First-principles data

According to r²SCAN, Ho3ScO6 (space group R-3) has a crystal density of 7.63 g/cm3 and an energy above the lowest-energy combination of other phases of -7 meV/atom.
According to r²SCAN, Ag3SnAs7 (space group P21/m) has a net magnetic moment μ of 0.0 μB/atom.
According to r2SCAN+rVV10, CuAlGeSe4 (space group I-4) has a crystal density of 4.95 g/cm3, an energy above the lowest-energy combination of other phases of -13 meV/atom and a cohesive energy E_c of 3.81 eV/atom. Experiment gives CuAlGeSe4 (tetragonal) a density of 4.76 g/cm³ (calculated from lattice parameters, X-ray).
According to r²SCAN, Sr2AmTiO6 (space group P4/mmm) has a net magnetic moment μ of 0.0 μB/atom.
At the r2SCAN, from the optical spectrum level, Rh2In5 (space group C2/m) shows an intraband plasma energy ħω_p of 4.11 eV.
According to r2SCAN with the coupling to phonons, CaTi2N3 (space group P-3m1) (spin-orbit: if heavy) has a linear specific heat coefficient γ_el (r2SCAN, incl. any SOC correction) of 7.01 mJ/(mol K²).
At the r2SCANh level, alpha-rubidium azide (space group I4/mcm) shows an optical dielectric constant of 2.42, a frequency of the lowest Γ-point optical mode of 69 cm⁻¹ and a maximum phonon frequency ω_max at Γ (with NAC) of 2189 cm⁻¹.
According to r²SCAN, C1b MnPtSn has a B_0 of 115 GPa.
At the r2SCAN+rVV10 level, Cu2BeGeTe4 (space group I-4) shows a net magnetic moment μ of 0.0 μB/atom.
According to r²SCAN, Ba4Nb2WO12 (space group R-3m) has a B_0 of 114 GPa.
According to r²SCAN, the (210) face of Mn4RuGa5 (space group P4/m) has a specific surface energy of 1.5 J/m2.
According to revTPSS, HfZr3N4 (space group R-3m) has a net magnetic moment μ of 0.0 μB/atom.
At the PBEsol level, InGeTe (space group R-3m) shows a shear modulus of 17 GPa and an E of 41 GPa.
According to r²SCAN, GaSiO3 (space group P21) has a volume of 15 Å³/atom.
At the r²SCAN level, vanadium aluminum carbide MAX phase (space group P63/mmc) shows a degree of current spin polarization (negative when minority-spin dominated) of 0.00 %, a minimum plasma frequency over all directions of 2.18 eV, an intraband plasma frequency maximised over crystal directions of 4.74 eV, a ρλ of 11.7 10⁻¹⁶ Ω m², a ρ × λ (best axis) of 8.8 10⁻¹⁶ Ω m² and a resistivity–mean free path product along the least favorable axis of 33.0 10⁻¹⁶ Ω m².
At the r2SCAN+rVV10 level, CuIn4 (space group Im-3m) shows an E_form of 0.0 eV/atom.
At the r2SCAN with the coupling to phonons level, Sr3Sn5 (space group Cmcm) shows an electronic heat capacity coefficient γ_el (r2SCAN functional) of 12.38 mJ/(mol K²).
According to r²SCAN, Zn3AlRhO6 (space group R3m) has a shear modulus of 58 GPa and an E of 157 GPa.
At the r²SCAN level, double perovskite LiLa2RuO6 shows a crystal density of 6.51 g/cm3, an energy above the lowest-energy combination of other phases of -50 meV/atom and a cohesive energy E_c of 5.99 eV/atom.
At the r²SCAN level, Sc6Ni2Cd (space group Immm) shows an E_form of -0.3 eV/atom.
According to r2SCAN+rVV10, Mg2CdS3 (space group Cmc21) has a volume of 23 Å³/atom.
According to r²SCAN, Zr2AlSi2 (space group Immm) has a crystal density of 5.14 g/cm3, an energy above the lowest-energy combination of other phases of 3 meV/atom, a cohesive energy E_c of 5.65 eV/atom and a DOS at the Fermi level of 0.41 per eV per atom.
According to r²SCAN, YPt3Ge (space group P4mm) has a shear modulus of 53 GPa and an E of 140 GPa.
According to phonons at Γ and the response to a field (r2SCAN), BaZn2Si2O7 (space group Cmcm) has a static dielectric constant used in AMSET of 9.0 and a ħω_po of 40 meV.
At the r2SCAN with the coupling to phonons level, MgZr3N (space group Pm-3m) shows a linear specific heat coefficient γ_el (r2SCAN, incl. any SOC correction) of 7.36 mJ/(mol K²).
At the r²SCAN level, La3Cu2 (space group R-3) shows a volume of 27 Å³/atom.
At the r²SCAN level, MnFe2Co4Ge (space group I4/mmm) shows an E_form of -0.2 eV/atom.
At the r²SCAN level, BiCo2O6 (space group P42/mnm) shows a net magnetic moment μ of 0.3 μB/atom.
According to r2SCAN+rVV10, γ-sodium tetrafluoroberyllate (space group Pnma) has a crystal density of 2.58 g/cm3, an energy above the lowest-energy combination of other phases of -25 meV/atom and a cohesive energy E_c of 4.66 eV/atom. Measurements on it find a density of 2.47 g/cm³ (orthorhombic, 298 K).
At the r2SCAN+rVV10 level, the (11-23) face of Ta4Nb4Ru (space group R3) shows a specific surface energy of 2.8 J/m2.
At the AMSET in r2SCAN with spin-orbit coupling level, TlSbO3 (space group R-3) (temperature: 300, carriers: holes, doping: 19) shows a μ_h (AMSET, 300 K) of 8 cm²/(V s), an AMSET thermopower at 300 K for 10¹⁹ cm⁻³ hole doping of 285 uV/K and an AMSET-calculated p-type power factor maximized over carrier concentration at 300 K of 4.6 μW/(cm K²).
At the r2SCAN+U level, Cu2Mg(PO4)2 (space group P-1) shows a net magnetic moment μ of 0.0 μB/atom.